Computed values

Within PBEsol, the band of the antisymmetric C-H stretch of CH3 bonded to C (2 modes per cell) at the reacting site before the step O-Hf(NEtMe)(OH)2* + H2O → O-Hf(OH)3* + HNEtMe (earlier: Hf(NEtMe)4 binds at O-H and loses NEtMe as HNEtMe, then H2O replaces the grafted group's NEtMe with OH, releasing HNEtMe (twice)) on α-cristobalite SiO2(101) with 4.9 single silanols per nm² (1.6 nm² cell) (remark: such values missed their lab check in r2SCAN+rVV10) is found to have a mean harmonic wavenumber weighted by IR intensity of 3034 cm^-1.